DFT results

- Ag1 Cu3 Hg2 (#164): mTASK calculated band gap 0.00 eV
- Ba1 Cd1 Sb2 Sr1 (#8): HSE06 calculated band gap 1.14 eV
- BaTeSe2 (P4mm), +2% biaxial strain in the (001) plane, other dimensions held: HSE06 calculated band gap 0.00 eV
- 1:2 ordered perovskite barium calcium tantalate, under +1.5% shear between [1-100] and [11-20]: HSE06 calculated band gap 4.81 eV
- Ga1 In3 N4 (#31): PBEsol (remark: doubtful: the gap is so narrow that the bands may be crossed or inverted) calculated band gap 0.11 eV
- Pt1 Rh1 Ru4 (#187): r²SCAN calculated band gap 0.00 eV
- Rh3 W1 (#139), P = 5 GPa: r²SCAN calculated band gap 0.00 eV
- F1 O3 S1 Sb1 (#11): evGW@r2SCAN calculated band gap 6.40 eV